Simulation summary

TASK run on interstitial H near the interface of orthorhombic HfO2(100) on amorphous SiO2, 0.8 Å into the amorphous SiO2 from interface 2, bonded to 1 O at charge +1, bonded to 2 Hf at charge -1 (remark: one site in one model; shallow levels aren't counted; its depth differs with its charge) finished: q_stable at EF = E_VBM of orthorhombic HfO2 = 1 e, stable charge state with the Fermi level at the CBM of orthorhombic HfO2 = -1 e